First-principles data

Cs₂ThI₂Br₄ (space group C2/m) / LC-ωPBE (remark: doubtful: it includes the strain energy of another functional's geometry) / energy of mixing from Cs2ThI6 and Cs2ThBr6 in the P-3m1 structure: 1.180 meV/atom